silicon-doped ZrO₂, monoclinic P21/c polymorph, 6.25% cation-site doping, film constrained in plane to the (111) net of the polar phase, biaxially strained by +3%, own lowest-energy orientation, alloy modeled by one Zr₃₀Si₂O₆₄ SQS; r2SCAN+rVV10; average QTAIM atomic charge of Si 3.28 e; average QTAIM atomic charge of Zr 2.68 e; average QTAIM atomic charge of O -1.36 e
Ge (space group Fd-3m), in biaxial tension in (111), equal strains in the plane, free along its normal; r²SCAN; in-plane Cauchy stress (σ1 + σ2)/2 under 12% biaxial strain 11.5 GPa; in-plane Cauchy stress (σ1 + σ2)/2 under 14% biaxial strain 12.1 GPa; in-plane Cauchy stress (σ1 + σ2)/2 under 16% biaxial strain 12.5 GPa; in-plane Cauchy stress (σ1 + σ2)/2 under 18% biaxial strain 12.7 GPa; in-plane Cauchy stress (σ1 + σ2)/2 under 20% biaxial strain 12.7 GPa; in-plane Cauchy stress (σ1 + σ2)/2 under 22% biaxial strain 12.6 GPa
otherwise H-passivated Si(001)-2×1 surface with rebonded SB steps, reaction SiH4(g) → SiH3* + H* (dissociative adsorption) at the two atoms of the upper terrace's last dimer (bare Si and bare Si), 4.73 nm² slab cell; HSE06-D3(BJ)//r2SCAN+rVV10 (remark: not checked against measurements); E_ads of the unreacted molecule (negative = bound) -0.34 eV; product energy referenced to the separated reactants -2.34 eV
4H-carborundum, Liᵢ center, 4H polytype, charge state +1; HSE; Li–C interatomic distance (4 closest C neighbours) 1.88 Å; Li–C stretching force constant for the 4 nearest C neighbors 5.2 eV/Å²; Li–Si interatomic distance (6 closest Si neighbours) 2.25 Å; Li–Si stretching force constant for the 6 nearest Si neighbors 5.0 eV/Å²
the gas-phase dissociative electron attachment e⁻ + ZrCl2(OEt) → ZrCl2 + OEt⁻; r2SCAN-D4//ωB97X-D3(BJ) (remark: not checked against measurements); Eth (thermochemical, 0 K) 3.59 eV
adlayer of atomic Si on Ni/Si-terminated NiSi(010) (axes b < a < c), simulation cell of 1.16 nm² in the surface plane; optB88-vdW//rev-vdW-DF2 (remark: not checked against measurements; at best metastable in rev-vdW-DF2); mean formation energy per adsorbate at 15.6 per nm², against SiH₄(g) and H₂(g) -0.18 eV; mean formation energy per adsorbate at 17.3 per nm², against SiH₄(g) and H₂(g) 0.00 eV
Al(C2H5)2F adsorbed on Al-terminated RuAl(100); detailed balance with unit sticking on rev-vdW-DF2 (remark: this method missed its lab check on binding energies); log10(kd/s⁻¹) for desorption at 200 °C -2.6; log10(kd/s⁻¹) for desorption at 300 °C 1.1; log10(kd/s⁻¹) for desorption at 400 °C 3.7
purple gold (space group Fm3̄m), nitrogen displaced off-center from the gold lattice site; r2SCAN + defect scattering theory (remark: not checked against measurements; spin-orbit coupling would change it); residual resistivity per atomic percent in the dilute limit 16.5 μΩ cm per at.%
interstitial oxygen in an m-HfO₂(010) stack contacted on both sides by TiN(001) electrodes, distance to the outermost electrode plane 2.1 Å, interface 2, sheet density 9.4×10¹³ cm⁻²; HSE (remark: one site in one model; the defect moves or rebonds away from this site; includes another atom's leaving its site); Bader charge transfer from defect to electrode, in electrons gained by the electrode -0.04; net atomic charge of O from Bader analysis -1.40 e
single W adatom on one pseudomorphic layer of Pt grown on Ru(0001); GGA-PBEsol (remark: not checked against measurements; the added element's arrangement is assumed); minimum activation energy for surface diffusion by hopping 0.401 eV; exchange-mechanism migration barrier of the adatom at the surface 1.244 eV
intermediate of the gas-phase ligand exchange Rh(cod)Cp + AlH3 → RhH(cod) + AlH2Cp, singlet, with both the old and the new bonds; cod: 1,5-cyclooctadiene; ωB97X-D3(BJ); r_Al–C (bond formed during the reaction) 2.12 Å; Mayer bond order (MBO) of the Al–C bond created during the reaction 0.84
interstitial O in amorphous InGaZnO4 (cooled at 270 K/ps), mean over sites, Fermi level at the conduction band minimum, against ½O2; DD-PBE0 (remark: a learned potential made the glass; not checked against measurements, and a related check on crystals missed); E_f (q = 0) 0.90 eV; E_f (q = -2) -2.02 eV
Si₃₆N₂₂C₂₈H₅₄ model of a-SiCN:H at 39 at% H, one CH4 molecule, bottleneck of one cell, centre to nearest atom in the undisturbed glass: 1.97 Å, closest contact: H–H 1.70 Å, transition state; r2SCAN+rVV10 (remark: the glass is a bond-switching model); largest harmonic wavenumber of the guest species with the host immobilized 3280 1/cm; 2nd highest harmonic frequency of the guest (host atoms fixed) 3150 1/cm; 3rd highest harmonic eigenfrequency of the guest with the glass immobilised 3130 1/cm; 4th highest harmonic frequency of the guest (host atoms fixed) 3020 1/cm; 5th highest harmonic frequency of the guest (host atoms fixed) 1560 1/cm; 6th highest harmonic frequency of the guest (host atoms fixed) 1550 1/cm
amorphous In-Ga-Zn oxide (In:Ga:Zn = 1:3:2), O atom (neighbours Zn at 1.95 Å (which has 4 O), Zn at 2.04 Å (4 O), In at 2.10 Å (5 O), In at 2.14 Å (6 O)), defect-free, quenched sample 2; r²SCAN (remark: not checked against measurements; a learned potential made the glass); O 1s binding energy shift in the initial-state approximation, relative to the O mean in the pristine film -0.26 eV
rhodium aluminide (space group Pm3̄m), decohesion between adjacent (110) planes, cleavage across an interplanar gap of 2.10 Å, exposing Rh and Al atoms on each side; PBEsol on rescaled r2SCAN geometries (remark: not checked against measurements); relaxed W_sep (1×1 cell, total for the two surfaces) 4.10 J/m²; unrelaxed work of separation (both surfaces combined) 4.37 J/m²; peak cohesive stress in unrelaxed cleavage, approximated by the stress at r2SCAN's peak-stress opening 30.3 GPa
tetragonal (P42/nmc) Hf0.5Zr0.5O2, clamped to the polar phase's (101) plane at +1% biaxial strain, in its own lowest orientation, one quasi-random Hf16Zr16O64 cell; r²SCAN (remark: not checked against measurements); pseudocubic lattice parameter, shortest axis 5.076 Å; bpc (apc ≤ bpc ≤ cpc) 5.101 Å; longest cell edge in the pseudocubic setting 5.225 Å
copper (space group Fm3̄m), Arᵢ center, Ar displaces one Cu atom and takes its lattice site, in equilibrium with Ar at 1 bar, neglecting compound formation; RPBE on rescaled r2SCAN geometries (remark: not checked against measurements; the small cell strains the interstitial, raising its energy); log10 of the equilibrium concentration of dissolved Ar in atoms per host atom at 100 °C -120.0; log10 of the equilibrium concentration of dissolved Ar in atoms per host atom at 400 °C -68.9; log10 of the equilibrium concentration of dissolved Ar in atoms per host atom at 800 °C -45.2
COOH* → COH* + O* on Mo(321); r2SCAN+rVV10//rev-vdW-DF2 (remark: not checked against measurements); ΔE_rxn (species adsorbed separately) -1.34 eV
near-interface dangling-bond defect on a Si atom bonded to three O atoms, in SiO₂ on (001) silicon (model 3), 3.6 Å into the amorphous SiO2 from interface 2, total charge 0, reaction: Si• + H2 → Si-H + H; RPBE (remark: one path at one site in one model; the same calculation in HSE06 missed its lab check); initial-state energy, EIS, with the lone neutral dangling bond and H₂ in the gas phase as the energy zero 0.11 eV; ETS − E(DB⁰) − E(H₂, gas) 0.65 eV; energy change from the isolated neutral dangling bond and gaseous H₂ to the final state 0.65 eV; reaction energy for infinitely separated reactants and products 0.52 eV
single Al-for-W substitution 5.1 Å under the terminating Si plane of tetragonal WSi₂(112); rev-vdW-DF2 (remark: this method missed its lab check on pure metals); substitution energy of Al for W relative to bulk Al and bulk W 2.20 eV
gaseous MoCl(OH)4; PBE0-D3(BJ); dipole moment 0.23 D; HOMO energy, E_HOMO -7.11 eV; theoretical frontier orbital energy gap 3.35 eV; ZPE correction to the electronic energy 147.7 kJ/mol; S° at T = 298 K 394 J/(mol K); harmonic wavenumber of the strongest infrared band 695 1/cm
SiO₂(101) (α-cristobalite, 4.9 single silanols per nm² as prepared) after adsorption of HCl to a coverage of 3.7 per nm², lateral cell area of 1.63 nm²; r2SCAN+rVV10; HOMO level of the slab relative to vacuum -7.64 eV; CBM of the slab vs. vacuum -2.27 eV
amorphous Al2O3 with 7.2 F per nm², etch step *AlF + HF(g) → *AlF-F + H (on 1 O) (HF splitting its H-F bond), at a site with one Al that starts bonded to F at 1.78, O at 1.80, O at 1.88, O at 1.88 and O at 1.88 Å, 1.11 nm² cell; r2SCAN+rVV10 (remark: a surface atom is also pulled from its site; one patch of a glass that a learned potential made; one site of one small amorphous model; the surface is metastable, as it has a lower form); final-state length of the newly formed Al–F bond 1.64 Å
oxidation of the Si–H bond in Si(OH)₂F-H by HO₂⁻ in water, 3 extra explicit H2O, [etchant] = 1 M, multistep oxidation pathway; LC-ωPBE-D3(BJ)/SMD//B3LYP-D4 (remark: this method missed its lab check; the change with temperature is unreliable); log₁₀(k_TST/s⁻¹) per bond (80 °C, [etchant] = 1 M) -0.4
polar orthorhombic (Pca21) ZrO2 with Ce on 6.25% of the cation sites, (111) film at +2% biaxial strain, one quasi-random Zr30Ce2O64 cell, uniform polarization reversal through the tetragonal structure; HSE06 on r2SCAN+rVV10 geometries (remark: the tetragonal structure is distorted); theoretical Eg (at the transition state) 4.1 eV
hafnium dioxide (space group P2₁/c), baddeleyite form with β = 100° and a < b < c, stretched by the same strain in all directions in the (010) plane, thickness unconstrained; r²SCAN; relative volume change at 0.8% biaxial strain 0.9 %; relative volume change at 2% biaxial strain 2.2 %; relative volume change at 3% biaxial strain 3.4 %; relative volume change at 4% biaxial strain 4.6 %
a-SiN:H ([H] = 20 at.%, cell composition Si₄₄N₆₂H₂₆), reaction Si-N + H2S → Si-SH + H-N of one molecule with one Si-N bond, one representative bond, length 1.77 Å, reacting Si center with 1 H and 3 N neighbors, departing N with 3 Si at 106° and 126° relative to the bond; PBE0-D3(BJ) on r2SCAN+rVV10 geometries (remark: the glass is a bond-switching model; the highest of 2 saddles; a higher saddle may lie on the way); theoretical band gap Eg at Γ for the transition structure 5.21 eV
vacuum-separated ZrO₂ (011) slab containing 8 cation planes and constructed from the non-centrosymmetric orthorhombic structure (space group Pca2_1), polar axis along c, under +1.5% biaxial strain, 1 OH⁻ adsorbed on the positive surface and 1 H⁺ on the negative surface per 39 Å² cell; r2SCAN on r2SCAN+rVV10 geometries (remark: not checked against measurements; rough, as the bare film leaves this phase); ΔE per surface charge pair added by H₂O uptake, vs. the bare slab (negative if favorable) -0.844 eV
TiF₄* + H* reaction yielding TiF₃* + HF* on the Si-terminated (021) face of TiSi₂ in the C49 structure (axis convention a < c < b); harmonic transition-state theory on optB88-vdW//rev-vdW-DF2 (remark: the same calculation in rev-vdW-DF2 missed its lab check on barriers; only an estimate, as no saddle converged); log10(kf/s⁻¹) at 200 °C, per site at unit coverages -6.3; log10(kf/s⁻¹) at 300 °C, per site at unit coverages -2.9; log10(kf/s⁻¹) at 400 °C, per site at unit coverages -0.5
decomposition of surface-bound Ta(C₂H₄)(CH₃)₃Cl to surface-bound Ta(CH₃)₃Cl and C₂H₄ on aluminum-terminated Al₃Ta(110); RPBE//rev-vdW-DF2 (remark: this method puts whole depositions too far uphill); ΔE_rxn (species adsorbed separately) -0.72 eV
LuAl (space group Pbcm), r2SCAN structure, axes c < a < b; HSE06 + Boltzmann transport with a constant mean free path (remark: the same calculation in r2SCAN missed its lab check; the mean Hall coefficient's sign depends on the scattering that is assumed); apparent Hall density at T = 295 K based on the magnitude of the average RH 7.83 ×10²² cm⁻³; 295 K Hall mobility per nm of MFP 0.327 cm² V⁻¹ s⁻¹
isolated neutral Si–W atom pair, lowest-energy state found, with respect to the isolated atoms; scalar-relativistic CCSD(T) (remark: not checked against measurements); interatomic potential at 0.25 Å 9694.0 eV; interatomic potential at 0.3 Å 6162.3 eV; interatomic potential at 0.6 Å 804.9 eV; interatomic potential at 0.7 Å 473.6 eV; interatomic potential at 0.8 Å 294.4 eV